Task: estimate the GGA-PBE result for Tl2TiO3 (space group Cmcm).
Answer: theoretical minimum vertical gap between the valence and conduction bands 1.68 eV

Q: What does r²SCAN give for NaLiSiH6 (space group P-31c, #163)?
A: The net magnetic moment μ is 0.00 Bohr magnetons per atom.

Task: estimate the a learned potential, quasi-harmonic to first order, on a structure that the potential relaxed and DFT didn't result for K2BaTe2 (space group P-3m1, #164).
Answer: orientationally averaged coefficient of linear thermal expansion α at room temperature from a machine-learned interatomic potential 19.6 ×10⁻⁶ K⁻¹, average Grüneisen parameter at room temperature from a machine-learning potential 1.31, MLIP-predicted isochoric thermal pressure coefficient at room temperature 1.26 MPa/K, lattice thermal expansion coefficient (1/a)(da/dT) at room temperature with an ML potential 16.0 ×10⁻⁶ K⁻¹, α_b (300 K, MLIP) 16.0 ×10⁻⁶ K⁻¹ and linear thermal expansion coefficient α_c at room temperature calculated with a machine learning interatomic potential 26.6 ×10⁻⁶ K⁻¹

Task: estimate the r2SCAN+rVV10 result for K2NaInBi2 (space group Ibam).
Answer: theoretical density 4.94 g/cm^3, decomposition energy ΔE_d (compound minus competing phases) -50 meV per atom and E_coh per atom 2.30 eV per atom

Task: estimate the r2SCAN+U result for CaFeO(AsO4) (space group C2/c, #15).
Answer: formation enthalpy -2.15 eV per atom

Task: estimate the r²SCAN result for TiVO3N (space group C2/m, #12).
Answer: theoretical minimum vertical gap between the valence and conduction bands 1.62 eV

Q: What does r2SCAN+rVV10 give for TlCuOF (space group I2_12_12_1, #24)?
A: The current spin polarization along the optimal direction is 0.0 %, the max. AM spin splitting is 0.00 eV, the mean altermagnetic band splitting is 0.000 eV and the energy of the lowest non-altermagnetic order relative to the lowest altermagnetic order is -27.6 meV per magnetic atom.

Task: estimate the GGA-PBEsol result for Sc6NpO12 (space group R-3, #148) (remark: the magnetic order is undecided).
Answer: net magnetic moment μ 0.05 Bohr magnetons per atom

Q: What does r²SCAN give for Na6CuPd2O6 (space group Cmmm, #65) (remark: the magnetic order is undecided)?
A: The net magnetic moment μ is 0.07 Bohr magnetons per atom.

Q: What does r²SCAN give for NaAuHfTe3 (space group P21/m)?
A: The net magnetic moment μ is 0.00 Bohr magnetons per atom.

Task: estimate the r²SCAN result for YPdAs (space group P-62m).
Answer: theoretical density 7.73 g/cm^3, decomposition energy ΔE_d (compound minus competing phases) 13 meV per atom, E_coh per atom 4.99 eV per atom and electronic density of states at the Fermi level N(E_F) 0.11 per eV per atom

Task: estimate the r²SCAN result for Sc2Mn4SiP2 (space group Amm2, #38).
Answer: cell volume per atom 14.9 Å³/atom

Q: What does r²SCAN give for AgCdVO4 (space group I-4, #82)?
A: The bulk modulus K is 42 GPa.

Q: What does rev-vdW-DF2 give for Pt2SeBr2 (space group I-4m2, #119)?
A: The theoretical minimum vertical gap between the valence and conduction bands is 0.86 eV.

Task: estimate the r2SCAN+rVV10 result for Cu2GaTe3 (space group Imm2).
Answer: bulk modulus K 60 GPa

Task: estimate the r2SCAN+rVV10 result for RbLiS (space group P4/nmm, #129).
Answer: theoretical density 2.99 g/cm^3, decomposition energy ΔE_d (compound minus competing phases) -43 meV per atom and E_coh per atom 3.25 eV per atom

Q: What does r2SCAN with spin-orbit coupling give for Cs3I2Cl3 (space group P4/mmm, #123)?
A: The electronic band gap E_g at the r²SCAN+SOC level is 2.23 eV.

Q: What does r2SCANh give for LiCaP (space group P6_3/mmc, #194)?
A: The net magnetic moment μ is 0.00 Bohr magnetons per atom.

Task: estimate the RPBE result for Rb2MoSe4 (space group Pnma, #62) (compare: mixture).
Answer: bandgap computed using the RPBE functional 1.23 eV

Q: What does HSE06 give for GaO (space group P21/m)?
A: The theoretical VBM–CBM gap is 0.00 eV.

Task: estimate the r2SCAN+rVV10 result for ZrSnSe3 (space group R-3, #148).
Answer: net magnetic moment μ 0.00 Bohr magnetons per atom

Q: What does GGA-PBE give for DyPdPtIn (space group P4/nmm, #129)?
A: The cell volume per atom is 19.7 Å³/atom.

Task: estimate the GGA-PBE result for SiB2O5 (space group Fdd2, #43) (spin-paired calculation).
Answer: cell volume per atom 25.0 Å³/atom

Task: estimate the r²SCAN result for sodium selenide (Na2Se) (space group P-62m, #189).
Answer: theoretical VBM–CBM gap 2.14 eV

Task: estimate the HSE06 result for CsRbTl2I6 (space group Fm-3m, #225).
Answer: theoretical VBM–CBM gap 0.00 eV

Q: What does HSEsol give for BaCu2GeSe4 (space group P3_221, #154)?
A: The cell volume per atom is 24.3 Å³/atom.

Q: What does r²SCAN give for barium zincate (BaZnO2) (space group P3_121, #152)?
A: The theoretical density is 5.80 g/cm^3, the decomposition energy ΔE_d (compound minus competing phases) is -11 meV per atom and the E_coh per atom is 4.56 eV per atom.

Task: estimate the r2SCAN+rVV10 result for NaTl3V2O6F2 (space group P-3m1, #164).
Answer: net magnetic moment μ 0.00 Bohr magnetons per atom

Task: estimate the r²SCAN result for Sc(BF4)F2 (space group I-4, #82).
Answer: theoretical density 3.07 g/cm^3, decomposition energy ΔE_d (compound minus competing phases) 44 meV per atom and E_coh per atom 5.52 eV per atom

Task: estimate the HSEsol result for SnGe2Se6 (space group Fdd2, #43).
Answer: net magnetic moment μ 0.00 Bohr magnetons per atom

Task: estimate the r²SCAN result for LaB2N3 (space group Cm, #8).
Answer: net magnetic moment μ 0.00 Bohr magnetons per atom

Q: What does r²SCAN give for Ru3Ir (space group P6_3/mmc, #194)?
A: The formation enthalpy is -0.06 eV per atom.